DFT results

compound  system  functional  remark  Arrhenius activation energy for reaction from the adsorbed state (250 °C) [eV]  log10 of the forward rate constant from the adsorbed state (s⁻¹) at 250 °C  log10 of the reverse rate constant in s⁻¹ at 250 °C  log10 of the reactive sticking probability at 250 °C
amorphous SiO2 with 4.1 OH per nm²  reaction O-H* + Hf(NEtMe)4 → O-Hf(NEtMe)3* + HNEtMe (Hf(NEtMe)4 = tetrakis(ethylmethylamido)hafnium) at a full inhibitor layer of bis(dimethylamino)dimethylsilane (bound by SiMe2(NMe2)2 + H* → SiC4H12N* + C2H7N; 2.1 per nm²), less one molecule per cell,, 1.45 nm² cell, gas at 10 Pa  transition-state theory on optB88-vdW//r2SCAN+rVV10  not checked against measurements; one patch of a glass that a learned potential made; the reference layer relaxed to a lower form; the slab has a lower form; with estimated vibrations  0.23  11.0  3.9  0.0